* interstitial In atom in the vicinity of the a-HfO₂/a-In₃GaZn₂O₈ interface, 1.0 Å into the amorphous HfO2 from interface 1, bonded to 4 O at charge +3, bonded to 1 In + 3 O at charge +1: TASK (remark: one site in one model; includes a wider rearrangement of the stack; not converged with the cell's size; the same calculation in HSE06 missed its lab check) transition level above valence band of amorphous In3GaZn2O8 (+3/+1) 0.88 eV